DFT results

PBEsol run on Hg1 S1 Se2 Zn2 (Cm) finished: volume = 23.1 Å³/atom
SOGGA11 run on manganese rhenium gallium silicide MnRe3Ga4Si4 (I4mm) finished: volume = 14.1 Å³/atom